DFT results

bare In0.5Ga0.5As(110), As atom (bonded to 3 H, and to Ga of the surface) of intact adsorbed AsH3, coverage 0.69 per nm² / PBEsol ΔSCF on r²SCAN+rVV10 geometries (remark: its lab check passed, but had no case like this; the alloy is an ordered stand-in) / As 3d5/2 binding energy shift relative to the substrate peak 2.26 eV
clean GaAs(110) slab, surface As atom (bonded to 3 Ga, and to Mg of the adsorbate; 0.2 Å below the adsorbate-free surface's top heavy atom) beside intact adsorbed MgCp2, surface coverage 0.74 nm⁻² / r²SCAN ΔSCF on r²SCAN+rVV10 geometries (remark: its lab check passed, but had no case like this; partly dissociated, with a bond stretched by over 18%) / As 3d5/2 binding energy shift relative to the substrate peak -0.18 eV / initial-state contribution to the As 3d5/2 core-level shift relative to the substrate peak -0.38 eV / As 3d5/2 core-level shift from the substrate line (final-state part only) 0.20 eV